Crystal  Symmetry  Theory  Position of the strongest infrared absorption band [1/cm]  Intensity of the strongest IR band [km/mol]  Total IR intensity [km/mol]  ω_LO,max [1/cm]
SrPO3F  P21/c  r2SCAN meta-GGA  1122  713  2942  1257